{"formula": "RbAsO3", "sg": "No. 148", "xc": "the learned potential PET-MAD, at its own relaxed structure and not DFT's", "MLIP-relaxed volume [Å3/atom]": 21.13, "MLIP formation energy (MLIP-relaxed structures) [eV per atom]": -1.645, "MLIP energy above competing phases (MLIP-relaxed structures) [meV/atom]": 19}
{"formula": "BeP2O4F4", "sg": "I4122", "xc": "HSE", "theoretical E_g [eV]": 8.25}
{"formula": "LaCuO(BO3)", "sg": "No. 174", "xc": "r²SCAN", "magnetic moment [Bohr magnetons per atom]": 0.00}
{"formula": "IrBe2", "sg": "No. 63", "case": "compare: elements", "xc": "DFT-LDA", "LDA equilibrium volume [Å3/atom]": 9.73, "LDA formation energy [eV per atom]": -0.579}